formula & case & functional & remark & energy of the transition state less that on the clean surface, both relative to the gas [eV] \\
\hline
reaction CH3OH* → CH3* + OH* on Ir(211) precovered with 1.6 (MeCp) per nm² & 1.82 nm² of surface per periodic cell & rev-vdW-DF2 & this method missed its lab check on clean surfaces' barriers; a lower path, on which other bonds change too, may exist; the clean surface's cell may differ in width & 0.11 \\
decomposition of surface-bound CH₃CH(CH₃)OH to surface-bound CH₃CH(CH₂)OH and H on Rh(111) with 3.0 coadsorbed CH₂CHCH₂ per nm² & 1.01 nm² of surface per periodic cell & optB88-vdW//rev-vdW-DF2 & the same calculation in rev-vdW-DF2 missed its lab check on clean surfaces' barriers; it binds differently on the clean surface & 0.30 \\
step CH₃CH₂I* → CH₂CH₂I* + H* on COD-precovered Ru(0001) (1.3 COD/nm²) & 1.59 nm² cell, cod: 1,5-cyclooctadiene & r2SCAN+rVV10//rev-vdW-DF2 & the same calculation in rev-vdW-DF2 missed its lab check on clean surfaces' barriers; the saddle is mainly another motion than the bond's breaking; a reactant or product has no intact minimum; the clean surface's cell may differ in width; the clean surface's value is doubtful; further bonds break past the saddle & 0.23 \\
reaction Mo(C6H6)2* → Mo(cyclo[CCHCHCHCHCH])(C6H6)* + H* on Mo(321) precovered with 10.8 H per nm² & 1.67 nm² of surface per periodic cell & r2SCAN+rVV10//rev-vdW-DF2 & the same calculation in rev-vdW-DF2 missed its lab check on clean surfaces' barriers; the clean surface was searched harder than the layer; it binds differently on the clean surface & 2.41 \\